Task: estimate the MS1 result for Ni2CoHf3Si3 (#156) (+4.5% uniaxial deformation along [0001], cell otherwise fixed).
Answer: density of electronic states g(E) within roughly 0.2 eV on either side of the Fermi level 0.620 states/eV per atom

Task: estimate the HSE06+D3 result for SnTi2HfS8 (#156) (at a pressure of 1 GPa).
Answer: calculated minimum direct band gap 1.318 eV and directional harmonic mean hole mass ⟨1/mh*⟩⁻¹ 0.291 m₀

Q: What does HSE06+D3(BJ) give for C18H4Cl4As4S4 (#2)?
A: The calculated Eg is 1.5 eV.

Q: What does MACE-MPA-0 (machine-learned potential) give for AlTi4C2O (#187)?
A: The elastic stiffness constant C44 is 68.62 GPa, the polycrystalline Poisson's ratio ν (Hill average) is 0.252, the polycrystalline P-wave velocity is 7.698 km/s, the isotropic aggregate VS is 4.430 km/s and the ΘD (elastic) is 641.0 K.

Q: What does CAM-B3LYP give for C6H5NO3 (#11) (at a pressure of 2 GPa)?
A: The calculated Eg is 6.6 eV.

Q: What does r2SCAN give for Mn3Fe7 (#156)?
A: The cell length a is 2.444 angstrom, the cell length c is 19.39 angstrom, the crystallographic density Dx is 9.202 g cm⁻³, the average nearest-neighbour interatomic distance is 2.388 angstrom, the minimum first-shell coordination distance d_min of Mn is 2.394 angstrom and the largest Mn–ligand distance in the first coordination shell is 2.458 angstrom.

Q: What does BEEF-vdW give for Sn2CaTe3 (#164)?
A: The compression modulus is 36 GPa.

Task: estimate the AM05+SOC result for Al3Cu3Ir2 (#156) ((0001) biaxial strain, ε∥ = +1.5%, ε⊥ = 0).
Answer: density of electronic states g(E) within roughly 0.2 eV on either side of the Fermi level 0.333 states/eV per atom

Q: What does OFR2 give for Mg3LiHg2 (P4/mmm)?
A: The density of electronic states g(E) within roughly 0.2 eV on either side of the Fermi level is 0.257 states/eV per atom.

Q: What does PET-OMat-S (machine-learned potential) give for Ga3Nb4 (#139)?
A: The G_VRH is 27.08 GPa, the E_VRH is 76.13 GPa, the elastic stiffness constant C11 is 187.6 GPa, the elastic stiffness constant C12 is 120.4 GPa, the elastic stiffness constant C13 is 91.62 GPa and the elastic stiffness constant C33 is 229.1 GPa.

Task: estimate the r2SCAN result for SrReF6 (R-3m) (remark: doubtful: two programs disagree under PBEsol).
Answer: electron effective mass 4.84 m₀

Q: What does PBEsol give for Pb3MgS2Se2 (#160)?
A: The volume is 25 A^3/atom.

Q: What does PBEsol give for Al4CuGdGe2 (#166) (in the GdAuAl4Ge2 lattice)?
A: The net spin moment is 0.9 μB per atom.

Q: What does PBEsol give for Zn5S2Se2Te (#2)?
A: The volume is 19 A^3/atom.

Task: estimate the PBEsol result for Ag5Eu4Sr (#123) (in the SrCa4Ag5 lattice) (remark: doubtful).
Answer: density of electronic states g(E) within roughly 0.2 eV on either side of the Fermi level 1.281 states/eV per atom

Task: estimate the r2SCAN result for ScSbS (P4/nmm) (+4.5% uniaxial strain along [001], other dimensions held).
Answer: density of electronic states g(E) within roughly 0.2 eV on either side of the Fermi level 0.128 states/eV per atom, total energy per atom referenced to zero strain 17.95 meV/atom and uniaxial stress (tension positive) 5.409 GPa

Task: estimate the r2SCAN+D3(BJ) result for BNH2 (P43212).
Answer: lowest zone-centre optic mode frequency (negative when imaginary) 48.44 1/cm

Task: estimate the PBEsol result for VRu2O6 (#136) (remark: without LO-TO splitting).
Answer: highest optical phonon frequency at Γ 729 1/cm

Q: What does PBEsol give for Co7Hf (#187)?
A: The isotropic aggregate VS is 2.593 km/s and the ΘD (elastic) is 385.2 K.

Q: What does LAK give for TeAsI (#8) (ordered Pm structure with 50% unlike-atom pairs) (remark: doubtful: it includes the strain energy of another functional's geometry)?
A: The total energy with respect to the P21/m-ordered phase is 20.89 meV/atom.

Q: What does r2SCAN give for moganite (silicon dioxide) (#15) (uniaxial strain ε = +3% along [100])?
A: The largest O–ligand distance in the first coordination shell is 1.623 angstrom and the average strain perpendicular to the loading direction is -0.074 %.

Task: estimate the HSE12 result for Hg3Pt3Sc2Zr (#38).
Answer: volume 19 A^3/atom

Task: estimate the OFR2 result for Au5ZnP (#123) (remark: doubtful).
Answer: density of electronic states g(E) within roughly 0.2 eV on either side of the Fermi level 0.353 states/eV per atom

Task: estimate the r2SCAN+rVV10 result for Sn3AgNi4Ca2 (#115).
Answer: volume 19 A^3/atom

Task: estimate the HSE06 result for BiAcK2Se4 (#10).
Answer: cell length a 7.647 angstrom, lattice constant b 4.429 angstrom, cell length c 8.127 angstrom, crystallographic density Dx 5.277 g cm⁻³, average nearest-neighbour interatomic distance 3.095 angstrom and β (conventional cell) 108.3 °

Q: What does LDA give for Mg2Ge2Se3Te3 (#8) (-1% equibiaxial strain in (001))?
A: The density of electronic states g(E) within roughly 0.2 eV on either side of the Fermi level is 0.166 states/eV per atom.

Q: What does LAK give for ordered Cd0.6Mg0.4Te (#160)?
A: The directional harmonic mean hole mass ⟨1/mh*⟩⁻¹ is 0.344 m₀.

Q: What does PET-OMAD-S (machine-learned potential) give for Ta3WSe6 (R3) (remark: without LO-TO splitting)?
A: The highest optical phonon frequency at Γ is 283 1/cm.

Q: What does PBEsol give for Ca2BaNP (#123)?
A: The volume is 24 A^3/atom.

Q: What does vdW-DF2 give for CdGeZn2O4 (#10) (remark: doubtful: it includes the strain energy of another functional's geometry)?
A: The formation energy from the elements is -1.2 eV/atom.

Q: What does HSE06 give for SnIr2 (#62)?
A: The calculated Eg is 0.0 eV.

Q: What does evGW0@r2SCAN give for ZnCdMgSe3 (#186) (at a pressure of 3 GPa)?
A: The E_onset (α = 10 μm⁻¹) is 3.986 eV, the optical reflectivity at a wavelength of 589 nm is 16.67 %, the n(589 nm) is 2.380, the extinction coefficient at 589 nm is 0.000, the n(193 nm) is 2.582 and the extinction coefficient at 193 nm is 1.501.